Calculated properties

With AM05, we obtain for InGa2Al2Sb2As3 (Cm) (remark: doubtful: the gap is so narrow that the bands may be inverted) a mh* (harmonic average over directions) of 0.053 m0. With DFT (LDA), we obtain for WMoO6 (Pmn21) a mh* (harmonic average over directions) of 1.780 m0.